Computed values

## the reaction cyclo[C(CH2CH3)(O)CHCHCHCH]* → (EtCp)* + O* on Co(0001)
harmonic transition-state theory on rev-vdW-DF2 results
remark: this method missed its lab check on barriers
base-10 logarithm of the forward reaction rate constant in s⁻¹ at 200 °C: 9.7
base-10 logarithm of the forward reaction rate constant in s⁻¹ at 300 °C: 10.4
base-10 logarithm of the forward reaction rate constant in s⁻¹ at 400 °C: 10.8
base-10 logarithm of the per-site reverse rate constant in s⁻¹ at 300 °C and unit coverages: 0.3

## the reaction CH3CH2OH* → CH3CHOH* + H* on Ir(111)
harmonic transition-state theory on RPBE//rev-vdW-DF2 results
base-10 logarithm of the forward reaction rate constant in s⁻¹ at 200 °C: 7.4
base-10 logarithm of the forward reaction rate constant in s⁻¹ at 300 °C: 8.5
base-10 logarithm of the forward reaction rate constant in s⁻¹ at 400 °C: 9.2
base-10 logarithm of the per-site reverse rate constant in s⁻¹ at 300 °C and unit coverages: 8.3
log₁₀ of the surface reaction probability per collision from the gas phase at 300 °C: -8.9

## the reaction BN* → B* + N* on Rh(111)
harmonic transition-state theory on optB88-vdW//rev-vdW-DF2 results
remark: the same calculation in rev-vdW-DF2 missed its lab check on barriers
base-10 logarithm of the forward reaction rate constant in s⁻¹ at 200 °C: 0.5
base-10 logarithm of the forward reaction rate constant in s⁻¹ at 300 °C: 2.6
base-10 logarithm of the forward reaction rate constant in s⁻¹ at 400 °C: 4.2
base-10 logarithm of the per-site reverse rate constant in s⁻¹ at 300 °C and unit coverages: 1.2

## reaction Mo(C6H6)2* → Mo(cyclo[CCHCHCHCHCH])(C6H6)* + H* on Mo(111)
harmonic transition-state theory on RPBE//rev-vdW-DF2 results
remark: the reactant is unbound in this method, so this means little
base-10 logarithm of the forward reaction rate constant in s⁻¹ at 200 °C: 8.0
base-10 logarithm of the forward reaction rate constant in s⁻¹ at 300 °C: 9.0
base-10 logarithm of the forward reaction rate constant in s⁻¹ at 400 °C: 9.7

## CHC_ad → C2_ad + H_ad on δ-Ni₂Si (100) (Ni-terminated, axes b < a < c)
harmonic transition-state theory on RPBE//rev-vdW-DF2 results
base-10 logarithm of the forward reaction rate constant in s⁻¹ at 200 °C: 3.3
base-10 logarithm of the forward reaction rate constant in s⁻¹ at 300 °C: 4.9
base-10 logarithm of the forward reaction rate constant in s⁻¹ at 400 °C: 6.0
base-10 logarithm of the per-site reverse rate constant in s⁻¹ at 300 °C and unit coverages: 7.9

## dissociation of adsorbed CH₃OH into adsorbed CH₃ and OH on the Al-terminated RuAl(100) surface
harmonic transition-state theory on rev-vdW-DF2 results
remark: this method missed its lab check on barriers; a structure isn't fully relaxed
base-10 logarithm of the forward reaction rate constant in s⁻¹ at 200 °C: 5.9
base-10 logarithm of the forward reaction rate constant in s⁻¹ at 300 °C: 7.4
base-10 logarithm of the forward reaction rate constant in s⁻¹ at 400 °C: 8.5
base-10 logarithm of the per-site reverse rate constant in s⁻¹ at 300 °C and unit coverages: -8.5
log₁₀ of the surface reaction probability per collision from the gas phase at 300 °C: -2.5

## the reaction CCHCHCCHCC* → CHCHC* + CCHCC* on Ru(10-15)
harmonic transition-state theory on RPBE//rev-vdW-DF2 results
base-10 logarithm of the forward reaction rate constant in s⁻¹ at 200 °C: 0.6
base-10 logarithm of the forward reaction rate constant in s⁻¹ at 300 °C: 2.8
base-10 logarithm of the forward reaction rate constant in s⁻¹ at 400 °C: 4.4
base-10 logarithm of the per-site reverse rate constant in s⁻¹ at 300 °C and unit coverages: 2.0

## SiF₃* → SiF₂* + F* on Ru/Si-terminated RuSi(110) with the CsCl structure
harmonic transition-state theory on RPBE//rev-vdW-DF2 results
base-10 logarithm of the forward reaction rate constant in s⁻¹ at 200 °C: 3.2
base-10 logarithm of the forward reaction rate constant in s⁻¹ at 300 °C: 4.9
base-10 logarithm of the forward reaction rate constant in s⁻¹ at 400 °C: 6.0
base-10 logarithm of the per-site reverse rate constant in s⁻¹ at 300 °C and unit coverages: 10.2

## surface reaction Mo(NH₃)Br₃(ads) → Mo(HBr)(NH₂)Br₂(ads) on Mo/N-terminated β-Mo₂N(001)
harmonic transition-state theory on optB88-vdW//rev-vdW-DF2 results
remark: the same calculation in rev-vdW-DF2 missed its lab check on barriers; the barrier may be far too high, as the path may not begin at the reactant's lowest pose; only an estimate, as no saddle converged
base-10 logarithm of the forward reaction rate constant in s⁻¹ at 200 °C: -1.5
base-10 logarithm of the forward reaction rate constant in s⁻¹ at 300 °C: 1.2
base-10 logarithm of the forward reaction rate constant in s⁻¹ at 400 °C: 3.2
base-10 logarithm of the reverse reaction rate constant in s⁻¹ at 300 °C: 11.5

## PF₂* → PF* + F* on Ni/Si-terminated NiSi(111)
harmonic transition-state theory on RPBE//rev-vdW-DF2 results
remark: the surface itself rearranges
base-10 logarithm of the forward reaction rate constant in s⁻¹ at 200 °C: 6.0
base-10 logarithm of the forward reaction rate constant in s⁻¹ at 300 °C: 7.1
base-10 logarithm of the forward reaction rate constant in s⁻¹ at 400 °C: 7.9
base-10 logarithm of the per-site reverse rate constant in s⁻¹ at 300 °C and unit coverages: -5.3

## the reaction SiI* → I* + Si* on Cu(111)
harmonic transition-state theory on rev-vdW-DF2 results
remark: this method missed its lab check on barriers; the saddle is mainly another motion than the bond's breaking
base-10 logarithm of the forward reaction rate constant in s⁻¹ at 200 °C: 10.3
base-10 logarithm of the forward reaction rate constant in s⁻¹ at 300 °C: 10.7
base-10 logarithm of the forward reaction rate constant in s⁻¹ at 400 °C: 10.9
base-10 logarithm of the per-site reverse rate constant in s⁻¹ at 300 °C and unit coverages: 7.9

## the reaction Me-amd* + H2O* → HMe-amd* + OH* on Ni(111), HMe-amd: N,N'-dimethylacetamidine, Me-amd: N,N'-dimethylacetamidinate
harmonic transition-state theory on r2SCAN+rVV10//rev-vdW-DF2 results
remark: the same calculation in rev-vdW-DF2 missed its lab check on barriers
log10 of the forward rate constant in s⁻¹ at 200 °C, per site at unit coverages: 7.6
log10 of the forward rate constant in s⁻¹ at 300 °C, per site at unit coverages: 8.0
log10 of the forward rate constant in s⁻¹ at 400 °C, per site at unit coverages: 8.3
base-10 logarithm of the per-site reverse rate constant in s⁻¹ at 300 °C and unit coverages: 8.6

## elementary step *Mo(OH) → *MoO + *H on tetragonal-phase MoSi₂(110) with mixed Mo/Si termination
harmonic transition-state theory on rev-vdW-DF2 results
remark: this method missed its lab check on barriers
base-10 logarithm of the forward reaction rate constant in s⁻¹ at 200 °C: 1.0
base-10 logarithm of the forward reaction rate constant in s⁻¹ at 300 °C: 2.9
base-10 logarithm of the forward reaction rate constant in s⁻¹ at 400 °C: 4.3
base-10 logarithm of the per-site reverse rate constant in s⁻¹ at 300 °C and unit coverages: 3.0

## the reaction AlH(CH3)I* → Al(CH3)I* + H* on Al-terminated Al3Ti(110)
harmonic transition-state theory on RPBE//rev-vdW-DF2 results
base-10 logarithm of the forward reaction rate constant in s⁻¹ at 200 °C: 9.7
base-10 logarithm of the forward reaction rate constant in s⁻¹ at 300 °C: 10.4
base-10 logarithm of the forward reaction rate constant in s⁻¹ at 400 °C: 10.8
base-10 logarithm of the per-site reverse rate constant in s⁻¹ at 300 °C and unit coverages: 10.8
log₁₀ of the surface reaction probability per collision from the gas phase at 300 °C: 0.0

## the reaction CH2CH* → C2H2* + H* on Al/Sc-terminated Al3Sc(111)
harmonic transition-state theory on optB88-vdW//rev-vdW-DF2 results
remark: the same calculation in rev-vdW-DF2 missed its lab check on barriers
base-10 logarithm of the forward reaction rate constant in s⁻¹ at 200 °C: 9.1
base-10 logarithm of the forward reaction rate constant in s⁻¹ at 300 °C: 9.8
base-10 logarithm of the forward reaction rate constant in s⁻¹ at 400 °C: 10.3
base-10 logarithm of the per-site reverse rate constant in s⁻¹ at 300 °C and unit coverages: 6.2

## reaction SiH3Cl* → SiH3* + Cl* on Si-terminated C54-TiSi2(111) precovered with 10.3 Cl per nm², periodic surface cell of 1.36 square nanometres
harmonic transition-state theory on optB88-vdW//rev-vdW-DF2 results
remark: the same calculation in rev-vdW-DF2 missed its lab check on clean surfaces' barriers; the surface itself rearranges; the layer rearranges into a lower form than its reference; the layer has a lower arrangement that the search missed; the barrier may be too high, as the path starts above the reactants' lowest state; counts from the reactant's rearranged layer; the top may be too high, as its layer is in a higher form than the reactant's; may include a further rebuilding of the surface
base-10 logarithm of the forward reaction rate constant in s⁻¹ at 200 °C: -17.0
base-10 logarithm of the forward reaction rate constant in s⁻¹ at 300 °C: -12.2
base-10 logarithm of the forward reaction rate constant in s⁻¹ at 400 °C: -8.9
base-10 logarithm of the per-site reverse rate constant in s⁻¹ at 300 °C and unit coverages: -3.0

## decomposition of the SiN adsorbate to N and Si adatoms on silicon-terminated tetragonal WSi₂(112)
harmonic transition-state theory on r2SCAN+rVV10//rev-vdW-DF2 results
remark: the same calculation in rev-vdW-DF2 missed its lab check on barriers; the surface itself rearranges; the saddle has no imaginary mode on a rigid slab
base-10 logarithm of the forward reaction rate constant in s⁻¹ at 200 °C: 7.1
base-10 logarithm of the forward reaction rate constant in s⁻¹ at 300 °C: 8.2
base-10 logarithm of the forward reaction rate constant in s⁻¹ at 400 °C: 8.9

## Ta(NH₃)Cl₂* dissociation into TaCl₂* + NH₃* on the nitrogen-terminated (101̄1) surface of ε-TaN
harmonic transition-state theory on optB88-vdW//rev-vdW-DF2 results
remark: the same calculation in rev-vdW-DF2 missed its lab check on barriers; the barrier may be too low, as DFT didn't follow the whole path
base-10 logarithm of the forward reaction rate constant in s⁻¹ at 200 °C: 8.1
base-10 logarithm of the forward reaction rate constant in s⁻¹ at 300 °C: 8.9
base-10 logarithm of the forward reaction rate constant in s⁻¹ at 400 °C: 9.4
base-10 logarithm of the per-site reverse rate constant in s⁻¹ at 300 °C and unit coverages: 4.2